ωB97M-V/SMD//B3LYP-D4 run on reaction Si(NH₂)₃(N(CH₃)(SiH₃)) + H₂O → SiH₃(NHCH₃) + Si(OH)(NH₂)₃ in aqueous solution, undissociated species, c = 1 mol/L, pure H2O as implicit solvent only (remark: checked against only a few measurements) finished: G(products) − G(reactants) at 25 °C = -48.8 kJ/mol, ΔE_elec of reaction = -32.1 kJ/mol
LC-ωPBE-D3(BJ)/SMD//B3LYP-D4 run on the aqueous reaction Br2 + GaCl2(PH2)(H2O) → PH2Br + GaBrCl2(H2O), undissociated molecules at 1 mol/L in pure water, no explicit solvent (remark: checked against only a few measurements) finished: G(products) − G(reactants) at 25 °C = -192.0 kJ/mol
LC-ωPBE-D3(BJ)/SMD//B3LYP-D4 run on aqueous reaction with reactants Cl₂ and GeH₂(GeH₃)₂ and products HCl and GeHCl(GeH₃)₂, undissociated species, c = 1 mol/L, pure H2O as implicit solvent only (remark: checked against only a few measurements) finished: G(products) − G(reactants) at 25 °C = -266.7 kJ/mol
r2SCAN-D4/SMD//B3LYP-D4 run on reaction H₂O₂ + Ge(OH)₃(OGe(OH)₃) → Ge(OH)₃(OOH) + Ge(OH)₄ in aqueous solution, undissociated species, c = 1 mol/L, pure H2O as implicit solvent only (remark: checked against only a few measurements) finished: G(products) − G(reactants) at 25 °C = 10.6 kJ/mol